Calculated properties

Q: What does r2SCAN+rVV10 give for HfO$_2$:Al (Pca2₁, 6.25% cation-site substitution, 1.56% of O sites vacant for charge balance) ((111) layer under equibiaxial strain of -2%, one Hf$_{30}$Al$_2$O$_{63}$ special quasi-random cell, domain-wall-free switching with interchange of spacer and polar sublayers) (remark: not checked against measurements; the polar phase is strongly distorted)?
A: The ΔE between final and initial polarization states, E$_{final}$ − E$_{initial}$, with dopants kept on their original sites is 13.0 meV per formula unit, the P$_s$ along c (ΔP/2) is 38.3 μC/cm² and the OOP spontaneous polarization is 23.1 μC/cm².

Task: estimate the r2SCAN+rVV10 result for tellurium-doped ZrO$_2$ in the polar Pca2_1 phase, Te on 3.12% of cation sites (at zero stress, one Zr$_{31}$TeO$_{64}$ SQS realization, spatially uniform switching, roles of polar and spacer layers exchanged) (remark: not checked against measurements).
Answer: ΔE between final and initial polarization states, E$_{final}$ − E$_{initial}$, with dopants kept on their original sites 0.0 meV per formula unit and P$_s$ along c (ΔP/2) 51.7 μC/cm²

Q: What does r2SCAN+rVV10 give for ZrO$_2$:Gd (Pca2₁, 6.25% cation-site substitution, 1.56% of O sites vacant for charge balance) ((001) layer under equibiaxial strain of +2%, one Zr$_{30}$Gd$_2$O$_{63}$ special quasi-random cell, domain-wall-free switching with interchange of spacer and polar sublayers) (remark: not checked against measurements)?
A: The ΔE between final and initial polarization states, E$_{final}$ − E$_{initial}$, with dopants kept on their original sites is -2.1 meV per formula unit and the P$_s$ along c (ΔP/2) is 40.8 μC/cm².

Q: What does LDA give for Hf$_{0.5}$Zr$_{0.5}$O$_2$:Sm (Pca2₁, 6.25% cation-site substitution, 1.56% of O sites vacant for charge balance) (zero stress, one Hf$_{15}$Zr$_{15}$Sm$_2$O$_{63}$ SQS supercell, coherent switching path through the t-phase) (remark: not checked against measurements; the tetragonal structure is distorted)?
A: The ΔE between final and initial polarization states, E$_{final}$ − E$_{initial}$, with dopants kept on their original sites is 23.9 meV per formula unit and the P$_s$ along c (ΔP/2) is 50.8 μC/cm².

Task: estimate the LDA result for Al:HfO$_2$ (polar Pca2_1, 12.5% cation substitution, adjacent cation planes ⊥ a filled in sequence, compensating vacancies on 3.12% of O sites) (stress-free Hf$_{28}$Al$_4$O$_{62}$ supercell, uniform polarization switching with interchange of the polar and nonpolar layers) (remark: not checked against measurements).
Answer: ΔE between final and initial polarization states, E$_{final}$ − E$_{initial}$, with dopants kept on their original sites 14.7 meV per formula unit and P$_s$ along c (ΔP/2) 41.6 μC/cm²

Q: What does r2SCAN+rVV10 give for HfO$_2$ in the polar orthorhombic Pca2_1 structure with Gd replacing 6.25% and Ce replacing 3.12% of the cations, charge-balanced by vacancies on 1.56% of the O sites (at zero stress, one Hf$_{29}$Gd$_2$CeO$_{63}$ SQS realization, spatially uniform switching, roles of polar and spacer layers exchanged) (remark: not checked against measurements)?
A: The ΔE between final and initial polarization states, E$_{final}$ − E$_{initial}$, with dopants kept on their original sites is 23.2 meV per formula unit and the P$_s$ along c (ΔP/2) is 46.5 μC/cm².

Q: What does r2SCAN give for Hf$_{0.5}$Zr$_{0.5}$O$_2$:Mg (Pca2₁, 3.12% cation-site substitution, 1.56% of O sites vacant for charge balance) (at zero stress, one Zr$_{16}$Hf$_{15}$MgO$_{63}$ SQS realization, spatially uniform switching, roles of polar and spacer layers exchanged) (remark: not checked against measurements)?
A: The ΔE between final and initial polarization states, E$_{final}$ − E$_{initial}$, with dopants kept on their original sites is 17.4 meV per formula unit and the P$_s$ along c (ΔP/2) is 48.4 μC/cm².

Q: What does r2SCAN+rVV10 give for silicon-doped Hf$_{0.5}$Zr$_{0.5}$O$_2$ in the polar Pca2_1 phase, Si on 6.25% of cation sites ((111) film with ε$_{xx}$ = ε$_{yy}$ = -2% in the film plane, one Hf$_{15}$Zr$_{15}$Si$_2$O$_{64}$ SQS supercell, all polar units switched together via the tetragonal phase) (remark: not checked against measurements; the tetragonal structure is distorted)?
A: The ΔE between final and initial polarization states, E$_{final}$ − E$_{initial}$, with dopants kept on their original sites is 5.1 meV per formula unit, the P$_s$ along c (ΔP/2) is 40.3 μC/cm² and the OOP spontaneous polarization is 24.2 μC/cm².

Q: What does r2SCAN give for cerium-doped Hf$_{0.5}$Zr$_{0.5}$O$_2$ in the polar Pca2_1 phase, Ce on 12.5% of cation sites (at zero stress, one Hf$_{14}$Zr$_{14}$Ce$_4$O$_{64}$ SQS realization, spatially uniform switching, roles of polar and spacer layers exchanged) (remark: not checked against measurements)?
A: The ΔE between final and initial polarization states, E$_{final}$ − E$_{initial}$, with dopants kept on their original sites is 5.0 meV per formula unit and the P$_s$ along c (ΔP/2) is 46.2 μC/cm².

Task: estimate the r2SCAN result for polar o-Hf$_{0.5}$Zr$_{0.5}$O$_2$ co-doped with cation-site La (6.25%) and anion-site F (3.12%) (at zero stress, one Hf$_{15}$Zr$_{15}$La$_2$O$_{62}$F$_2$ SQS realization, spatially uniform switching, roles of polar and spacer layers exchanged) (remark: not checked against measurements).
Answer: ΔE between final and initial polarization states, E$_{final}$ − E$_{initial}$, with dopants kept on their original sites 30.8 meV per formula unit and P$_s$ along c (ΔP/2) 46.8 μC/cm²

Q: What does r2SCAN give for silicon-doped HfO$_2$ in the polar Pca2_1 phase, Si on 6.25% of cation sites ((111) layer under equibiaxial strain of 0%, one Hf$_{30}$Si$_2$O$_{64}$ special quasi-random cell, domain-wall-free switching with interchange of spacer and polar sublayers) (remark: not checked against measurements)?
A: The ΔE between final and initial polarization states, E$_{final}$ − E$_{initial}$, with dopants kept on their original sites is 0.0 meV per formula unit and the P$_s$ along c (ΔP/2) is 37.7 μC/cm².

Task: estimate the r2SCAN result for polar orthorhombic (Pca21) ZrO2 with Ti on 12.5% of the cation sites (stress-free, one quasi-random Zr28Ti4O64 cell, uniform polarization reversal with the polar and spacer layers swapping roles) (remark: not checked against measurements).
Answer: ΔE between final and initial polarization states, E$_{final}$ − E$_{initial}$, with dopants kept on their original sites -3.0 meV per formula unit and P$_s$ along c (ΔP/2) 42.6 μC/cm²

Q: What does r2SCAN give for ZrO$_2$:Mn (Pca2₁, 6.25% cation-site substitution, 3.12% of O sites vacant for charge balance) (zero stress, one Zr$_{30}$Mn$_2$O$_{62}$ SQS supercell, coherent switching path through the t-phase) (remark: not checked against measurements)?
A: The ΔE between final and initial polarization states, E$_{final}$ − E$_{initial}$, with dopants kept on their original sites is 17.9 meV per formula unit and the P$_s$ along c (ΔP/2) is 43.4 μC/cm².

Q: What does r2SCAN+rVV10 give for charge-compensated Mo-doped polar orthorhombic HfO$_2$ (Pca2_1) with Mo on 6.25% and vacancies on 3.12% of the cation sites (at zero stress, one Hf$_{29}$Mo$_2$O$_{64}$ SQS realization, spatially uniform switching, roles of polar and spacer layers exchanged) (remark: not checked against measurements)?
A: The ΔE between final and initial polarization states, E$_{final}$ − E$_{initial}$, with dopants kept on their original sites is 7.3 meV per formula unit and the P$_s$ along c (ΔP/2) is 56.3 μC/cm².

Task: estimate the PBEsol result for HfO$_2$:B (Pca2₁, 12.5% cation-site substitution, 3.12% of O sites vacant for charge balance) (fully relaxed, one Hf$_{28}$B$_4$O$_{62}$ SQS, uniform shift-across (SA) switching path through Pbcm, O passing through the cation planes) (remark: not checked against measurements).
Answer: ΔE between final and initial polarization states, E$_{final}$ − E$_{initial}$, with dopants kept on their original sites -8.5 meV per formula unit and P$_s$ along c (ΔP/2) 79.4 μC/cm²

Q: What does r2SCAN+rVV10 give for HfO$_2$ in the polar orthorhombic Pca2_1 structure with Gd replacing 6.25% and Ti replacing 3.12% of the cations, charge-balanced by vacancies on 1.56% of the O sites (at zero stress, one Hf$_{29}$Gd$_2$TiO$_{63}$ SQS realization, spatially uniform switching, roles of polar and spacer layers exchanged) (remark: not checked against measurements)?
A: The ΔE between final and initial polarization states, E$_{final}$ − E$_{initial}$, with dopants kept on their original sites is 6.8 meV per formula unit and the P$_s$ along c (ΔP/2) is 49.4 μC/cm².